## WMo₃SeTe₇ (space group No. 6)
r²SCAN+rVV10 results
volume: 25.6 Å³/atom